PBE0-D3(BJ)/SMD//B3LYP-D4 gives HF2⁻-mediated Si–N bond scission in aqueous solution at a SiF-NH vertex of the Si4(NH)6 cage (silicon nitride cluster model, H on the other vertices) (3 extra explicit H2O, [etchant] = 1 M, associative pathway) (remark: this method missed its lab check; ωB97M-V's Si-N barriers are far below those from measured etch rates) a Gibbs energy barrier at 25 °C (largest rise from the reactants or any minimum reached first) of 39.9 kJ/mol and a log10 of the Eyring rate per bond in s⁻¹ (25 °C, 1 mol/L of etchant) of 5.8. PBE0-D3(BJ)/SMD//B3LYP-D4 gives the H3O⁺-assisted aqueous reaction of HF with the low-k SiOCH model cluster Si(OH)3-CH3 that breaks the Si–C bond (3 extra explicit H2O, [preassociated etchant] = 1 M, associative mechanism) (remark: this method missed its lab check) a Gibbs energy barrier at 25 °C (largest rise from the reactants or any minimum reached first) of 154.7 kJ/mol and a log10 of the Eyring rate per bond in s⁻¹ (25 °C, 1 mol/L of preassociated etchant) of -14.3. r2SCAN-D4/SMD//B3LYP-D4 predicts that Ge–H bond scission by HF2⁻(aq) in the SiGe model cluster Ge(SiH3)2(OH)–H (3 additional explicit water molecules, 1 M etchant, direct pathway without adduct formation) (remark: this method missed its lab check; ωB97M-V's barriers for Ge and SiGe are far above those from measured etch rates) has a Gibbs energy barrier at 25 °C (largest rise from the reactants or any minimum reached first) of 94.1 kJ/mol and a log10 of the Eyring rate per bond in s⁻¹ (25 °C, 1 mol/L of etchant) of -3.7. ωB97M-V/SMD//B3LYP-D4 predicts that aqueous Ge-Sn scission with HF as the etching species (GeF3-SnH3 cluster for GeSn) (3 extra explicit H2O, [etchant] = 1 M, associative alternative to the lowest pathway found) (remark: this method missed its lab check; rough, as a constrained structure stands in for a saddle) has a Gibbs energy barrier at 25 °C (largest rise from the reactants or any minimum reached first) of 191.1 kJ/mol. ωB97M-V/SMD//B3LYP-D4 gives Si-O bond breaking by H2O, with assistance from NH3, in the water-solvated Si(OH)3-OSiH3 cluster model of SiO2 (3 extra explicit H2O, [etchant] = 1 M, associative pathway) (remark: this method missed its lab check) a Gibbs energy barrier at 25 °C (largest rise from the reactants or any minimum reached first) of 62.6 kJ/mol, a log10 of the Eyring rate per bond in s⁻¹ (25 °C, 1 mol/L of etchant) of 1.8 and a log10 of the second-order Eyring rate constant per bond in L mol⁻¹ s⁻¹ (25 °C, dilute limit) of 1.8. ωB97M-V/C-PCM//B3LYP-D4 predicts that the aqueous cleavage of the Si-N bond of Si(NH2)2(OH)-NHSiH3 (a cluster model of silicon nitride) by acid hydrolysis with H3O⁺ (3 further explicit waters, etchant at 1 mol/L, an alternative to the lowest path found, associative path) (remark: this method missed its lab check; ωB97M-V's Si-N barriers are far below those from measured etch rates) has a Gibbs energy barrier at 25 °C (largest rise from the reactants or any minimum reached first) of 91.5 kJ/mol. PBE0-D3(BJ)/SMD//B3LYP-D4 predicts that the aqueous reaction Si(NH2)3-NHSiH3 + H2F3⁻ (Si–N scission, SiN_x cluster model) (3 extra explicit H2O, [etchant] = 1 M, associative alternative to the lowest pathway found) (remark: this method missed its lab check; ωB97M-V's Si-N barriers are far below those from measured etch rates) has a Gibbs energy barrier at 25 °C (largest rise from the reactants or any minimum reached first) of 52.2 kJ/mol. r2SCAN-D4/SMD//B3LYP-D4 gives the combined attack of HF and H3O⁺ on a Si(NH2)3-NHCH3 cluster representing SiCN with Si–N bond rupture in aqueous medium (3 extra explicit H2O, [preassociated etchant] = 1 M, associative mechanism) (remark: this method missed its lab check; probably overstates the barrier, as another protonated group would leave first; ωB97M-V's Si-N barriers are far below those from measured etch rates) a Gibbs energy barrier at 25 °C (largest rise from the reactants or any minimum reached first) of 43.2 kJ/mol and a log10 of the Eyring rate per bond in s⁻¹ (25 °C, 1 mol/L of preassociated etchant) of 5.2. DLPNO-CCSD(T)/CBS//B3LYP-D4 plus ωB97M-V/SMD solvation predicts that the reaction of the F⁻ anion with Si(OSiH3)(OH)2–OH (model compound for SiO2) that cleaves the Si–O linkage in water (3 extra explicit H2O, [etchant] = 1 M, associative alternative to the lowest pathway found) (remark: this method missed its lab check) has a Gibbs energy barrier at 25 °C (largest rise from the reactants or any minimum reached first) of 92.6 kJ/mol. PBE0-D3(BJ)/SMD//B3LYP-D4 predicts that the aqueous cleavage of the Si-C bond of SiF3-CH3 (a cluster model of a low-k organosilicate) by acid hydrolysis with H3O⁺ (4 further explicit waters, etchant at 1 mol/L, associative path) (remark: this method missed its lab check; probably too high, as the hydronium must stay beside the bond) has a Gibbs energy barrier at 25 °C (largest rise from the reactants or any minimum reached first) of 164.9 kJ/mol and a log10 of the Eyring rate per bond in s⁻¹ (25 °C, 1 mol/L of etchant) of -16.1. ωB97M-V/C-PCM//B3LYP-D4 predicts that the aqueous cleavage of the Si-O bond of Si(OH)3-OH by HF2⁻ with NH4⁺ (3 extra explicit H2O, [preassociated etchant] = 1 M, associative mechanism) (remark: this method missed its lab check) has a Gibbs energy barrier at 25 °C (largest rise from the reactants or any minimum reached first) of 48.8 kJ/mol and a log10 of the Eyring rate per bond in s⁻¹ (25 °C, 1 mol/L of preassociated etchant) of 4.2. PBE0-D3(BJ)/SMD//B3LYP-D4 gives aqueous-phase Si–Cl cleavage through H3PO4 attack on a Si(SiH3)3–Cl cluster representing silicon after halogen etching (3 extra explicit H2O, [etchant] = 1 M, associative pathway) (remark: this method missed its lab check; rough, as its top isn't a saddle) a Gibbs energy barrier at 25 °C (largest rise from the reactants or any minimum reached first) of 73.1 kJ/mol and a log10 of the Eyring rate per bond in s⁻¹ (25 °C, 1 mol/L of etchant) of 0.0. ωB97M-V/C-PCM//B3LYP-D4 gives the aqueous cleavage of the Si-Br bond of Si(SiH3)3-Br (a cluster model of silicon after a halogen's etch) by HO2⁻ (keeping its O-O bond) (3 extra explicit H2O, [etchant] = 1 M, associative alternative to the lowest pathway found) (remark: this method missed its lab check; rough, as a constrained structure stands in for a saddle) a Gibbs energy barrier at 25 °C (largest rise from the reactants or any minimum reached first) of 27.5 kJ/mol. ωB97M-V/SMD//B3LYP-D4 predicts that F⁻-assisted hydrolysis of the Si–N bond in the silicon nitride cluster model Si(OH)3-NH2 in aqueous solution (3 extra explicit H2O, [etchant] = 1 M, associative pathway) (remark: this method missed its lab check; a lower path may exist; ωB97M-V's Si-N barriers are far below those from measured etch rates) has a Gibbs energy barrier at 25 °C (largest rise from the reactants or any minimum reached first) of 58.3 kJ/mol, a log10 of the Eyring rate per bond in s⁻¹ (25 °C, 1 mol/L of etchant) of 2.6 and a log10 of the second-order Eyring rate constant per bond in L mol⁻¹ s⁻¹ (25 °C, dilute limit) of 2.6. PBE0-D3(BJ)/SMD//B3LYP-D4 gives the wet-chemical oxidation of silicon by an aqueous HF/H2O2 mixture as modeled at the Si-Si bond of the Si(SiH3)2(OH)-SiH3 cluster (1 mol dm⁻³ preassociated etchant, 3 further water molecules treated explicitly, oxidation in one elementary step) (remark: this method missed its lab check) a Gibbs energy barrier at 25 °C (largest rise from the reactants or any minimum reached first) of 91.1 kJ/mol and a log10 of the Eyring rate per bond in s⁻¹ (25 °C, 1 mol/L of preassociated etchant) of -3.2. LC-ωPBE-D3(BJ)/SMD//B3LYP-D4 predicts that the silicon nitride wet-etch step in which water, aided by H3PO4, cleaves the Si–N bond of Si(NH2)2-NH in the ring cluster model Si(NH2)2NH(SiH2NH) in aqueous solution (+3 explicit H2O, 1 M etchant, associative route, 2nd alternative to the lowest route found) (remark: this method missed its lab check; ωB97M-V's Si-N barriers are far below those from measured etch rates) has a Gibbs energy barrier at 25 °C (largest rise from the reactants or any minimum reached first) of 34.9 kJ/mol. PBE0-D3(BJ)/SMD//B3LYP-D4 gives the aqueous cleavage of the Si-Si bond of Si(GeH3)(SiH3)(OH)-SiH3 (a cluster model of SiGe) by HF2⁻ (3 further explicit waters, etchant at 1 mol/L, associative path) (remark: this method missed its lab check; rough, as its top isn't a saddle) a Gibbs energy barrier at 25 °C (largest rise from the reactants or any minimum reached first) of 78.9 kJ/mol and a log10 of the Eyring rate per bond in s⁻¹ (25 °C, 1 mol/L of etchant) of -1.0. ωB97M-V/C-PCM//B3LYP-D4 predicts that hydrolytic cleavage of the hafnium–oxygen bond of the HfO2 model compound Hf(OH)2F-OHf(OH)3 by H2O in an aqueous medium (hydrolytic cleavage in neat water with 3 additional explicit waters) (remark: this method missed its lab check; the metal has fewer neighbors than in many solids, so may react far more easily than its film; the metal may hold too few waters; ωB97M-V's barriers on metals are below measured ones; forms with a further bridge, which can be much lower, were left out) has a Gibbs energy barrier at 25 °C (largest rise from the reactants or any minimum reached first) of 69.3 kJ/mol and a log10 of the Eyring rate per bond in s⁻¹ (25 °C, in pure water) of 0.7. ωB97M-V/C-PCM//B3LYP-D4 gives the aqueous cleavage of the Si-N bond of Si(OH)3-N(SiH3)2 (a cluster model of silicon nitride) by HF with H3PO4 (3 further explicit waters, etchant at 1 mol/L, its parts already together, an alternative to the lowest path found, associative path) (remark: this method missed its lab check; ωB97M-V's Si-N barriers are far below those from measured etch rates) a Gibbs energy barrier at 25 °C (largest rise from the reactants or any minimum reached first) of 66.8 kJ/mol. ωB97M-V/C-PCM//B3LYP-D4 gives the reaction of the F⁻ anion with Ge(SiH3)(OH)2–SiH3 (model compound for SiGe) that cleaves the Ge–Si linkage in water (6 additional explicit water molecules, 1 M etchant, direct pathway without adduct formation) (remark: this method missed its lab check; ωB97M-V's barriers for Ge and SiGe are far above those from measured etch rates) a Gibbs energy barrier at 25 °C (largest rise from the reactants or any minimum reached first) of 117.0 kJ/mol and a log10 of the Eyring rate per bond in s⁻¹ (25 °C, 1 mol/L of etchant) of -7.7. ωB97M-V/C-PCM//B3LYP-D4 gives acid hydrolysis of the In–N bond in the InN cluster model In(OH)2(H2O)-NHIn(OH)2(H2O) by aqueous H3O⁺ (with 3 extra water molecules treated explicitly, 1 mol L⁻¹ etchant, via hydrolysis) (remark: this method missed its lab check; the metal has fewer neighbors than in many solids, so may react far more easily than its film; the metal may hold too few waters; ωB97M-V's barriers on metals are below measured ones; forms with a further bridge, which can be much lower, were left out) a Gibbs energy barrier at 25 °C (largest rise from the reactants or any minimum reached first) of 84.5 kJ/mol and a log10 of the Eyring rate per bond in s⁻¹ (25 °C, 1 mol/L of etchant) of -2.0. r2SCAN-D4/SMD//B3LYP-D4 gives Ge-Ge scission by H2O(l) (Ge model cluster: GeH(OH)2-GeH3) (+3 explicit H2O, pure H2O, direct, no adduct) (remark: this method missed its lab check; ωB97M-V's barriers for Ge and SiGe are far above those from measured etch rates) a Gibbs energy barrier at 25 °C (largest rise from the reactants or any minimum reached first) of 132.5 kJ/mol and a log10 of the Eyring rate per bond in s⁻¹ (25 °C, in pure water) of -10.4. LC-ωPBE-D3(BJ)/SMD//B3LYP-D4 gives Si-N bond breaking by H2O (HF-assisted, aqueous, Si3N4 cluster model Si(NHSiH3)3-NH2) (3 extra explicit H2O, [etchant] = 1 M, associative alternative to the lowest pathway found) (remark: this method missed its lab check; ωB97M-V's Si-N barriers are far below those from measured etch rates) a Gibbs energy barrier at 25 °C (largest rise from the reactants or any minimum reached first) of 81.6 kJ/mol. ωB97M-V/C-PCM//B3LYP-D4 gives Ge-Cl bond breaking in Ge(OH)3-Cl (etch species: OH⁻, solvent: water) (3 extra explicit H2O, [etchant] = 1 M, associative pathway) (remark: this method missed its lab check) a Gibbs energy barrier at 25 °C (largest rise from the reactants or any minimum reached first) of 31.3 kJ/mol and a log10 of the Eyring rate per bond in s⁻¹ (25 °C, 1 mol/L of etchant) of 7.3. ωB97M-V/C-PCM//B3LYP-D4 predicts that the aqueous cleavage of the Hf-O bond of Hf(OH)3-OTi(OH)3 (a cluster model of doped or mixed HfO2) by H2O2 (keeping its O-O bond) (3 additional explicit water molecules, 1 M etchant, alternative to the lowest pathway found, incoming group binds to the metal first) (remark: this method missed its lab check; the metal has fewer neighbors than in many solids, so may react far more easily than its film; the metal may hold too few waters; ωB97M-V's barriers on metals are below measured ones; forms with a further bridge, which can be much lower, were left out) has a Gibbs energy barrier at 25 °C (largest rise from the reactants or any minimum reached first) of 96.8 kJ/mol. PBE0-D3(BJ)/SMD//B3LYP-D4 gives the aqueous cleavage of the Si-O bond of Si(CH3)(OH)2-OSiH3 (a cluster model of a low-k organosilicate) by water (helped by ethylenediamine) (3 further explicit waters, etchant at 1 mol/L, associative path) (remark: this method missed its lab check) a Gibbs energy barrier at 25 °C (largest rise from the reactants or any minimum reached first) of 65.8 kJ/mol and a log10 of the Eyring rate per bond in s⁻¹ (25 °C, 1 mol/L of etchant) of 1.3. LC-ωPBE-D3(BJ)/SMD//B3LYP-D4 predicts that the oxidation of the Ge–H bond in the SiGe cluster model GeH(SiH3)2–H by H2O2 in aqueous solution (one-step oxidation, [etchant] = 1 M, 3 extra explicit H2O) (remark: this method missed its lab check; B3LYP-D4 and ωB97M-V disagree, so the saddle may be misplaced; ωB97M-V's barriers for Ge and SiGe are far above those from measured etch rates) has a Gibbs energy barrier at 25 °C (largest rise from the reactants or any minimum reached first) of 185.9 kJ/mol and a log10 of the Eyring rate per bond in s⁻¹ (25 °C, 1 mol/L of etchant) of -19.8. ωB97M-V/C-PCM//B3LYP-D4 gives Si–N bond cleavage by F⁻ in the silicon nitride cluster model Si(NH2)2(OH)-NH2 in aqueous solution (3 extra explicit H2O, [etchant] = 1 M, associative pathway) (remark: this method missed its lab check; ωB97M-V's Si-N barriers are far below those from measured etch rates) a Gibbs energy barrier at 25 °C (largest rise from the reactants or any minimum reached first) of 64.8 kJ/mol and a log10 of the Eyring rate per bond in s⁻¹ (25 °C, 1 mol/L of etchant) of 1.4. PBE0-D3(BJ)/SMD//B3LYP-D4 gives H2PO4⁻ attack on cluster-modeled low-k organosilicate (Si(CH3)(OH)2-OSiH3) in water with Si-O bond rupture (3 extra explicit H2O, [etchant] = 1 M, associative pathway) (remark: this method missed its lab check) a Gibbs energy barrier at 25 °C (largest rise from the reactants or any minimum reached first) of 71.5 kJ/mol and a log10 of the Eyring rate per bond in s⁻¹ (25 °C, 1 mol/L of etchant) of 0.3. LC-ωPBE-D3(BJ)/SMD//B3LYP-D4 gives the reaction of the F⁻ anion with Ge(OGeH3)(OH)2–OGeH3 (model compound for GeO2) that cleaves the Ge–O linkage in water (3 extra explicit H2O, [etchant] = 1 M, associative alternative to the lowest pathway found) (remark: this method missed its lab check) a Gibbs energy barrier at 25 °C (largest rise from the reactants or any minimum reached first) of 82.3 kJ/mol. ωB97M-V/C-PCM//B3LYP-D4 gives the aqueous cleavage of the Si-O bond of Si(OH)-O at a corner of the prism Si6O9, on the edge between its two triangles, whose other corners bear H (a cluster model of SiO2) by water (associative route in pure H₂O, 3 explicit waters in addition to the reactants) (remark: this method missed its lab check) a Gibbs energy barrier at 25 °C (largest rise from the reactants or any minimum reached first) of 104.3 kJ/mol and a log10 of the Eyring rate per bond in s⁻¹ (25 °C, in pure water) of -5.5. ωB97M-V/SMD//B3LYP-D4 predicts that the aqueous cleavage of the Si-H bond of Si(BH3⁻)(SiH3)(OH)-H (a cluster model of silicon with boron) by F⁻ (3 extra explicit H2O, [etchant] = 1 M, associative alternative to the lowest pathway found) (remark: this method missed its lab check; continuum solvation is poor at so high a charge) has a Gibbs energy barrier at 25 °C (largest rise from the reactants or any minimum reached first) of 106.4 kJ/mol.